At the HSE06 level, Ba2HgO3 in R-3m, rhombohedral shows a magnetic moment of 0.0 μB/atom.